Calculated properties

## rhombohedral Al₃In₂P₂As₃ (space group R3m), pressure: 2 GPa
GGA-PBEsol results
calculated minimum direct energy gap: 0.952 eV

## monoclinic NiSbSe₄ (space group P2/m)
GGA-PBEsol results
unit-cell parameter a: 5.134 Å
b lattice parameter: 3.725 Å
c-axis lattice parameter: 6.514 Å
ρ_calc: 6.619 g cm⁻³
average distance from each atom to its closest neighbor: 2.490 Å
β (conventional cell): 91.48 degrees